- Li2MgCdN2 [R3m]: r2SCAN meta-GGA me* 0.16 m₀